Simulation summary

InY3S6 (space group Pnnm) by r2SCAN, from the elastic constants => polycrystalline longitudinal sound velocity 5.60 km s⁻¹, shear-wave speed in the polycrystal 3.03 km s⁻¹, Debye temperature (TD) derived from the elastic tensor 362 K
Ga2SiS (space group P-4m2) by r2SCAN+rVV10 => shear modulus G 42 GPa, Young's modulus 106 GPa